formula	method	voltage on the gate [V]	capacitance equivalent thickness [nm]
H|Si1Ge1|H at −3% strain with 25×10¹² electrons per cm²	Quantum ESPRESSO (PBE, charged gate)	3.29	1.59
H/Si2/CH3 slab with −3% strain and hole doping of 16.5×10¹² cm⁻²	r2SCAN	-1.35	1.71
Cl|Ge5Si1|NC at −3% strain with 6×10¹² electrons per cm²	r2SCAN	-0.116	1.66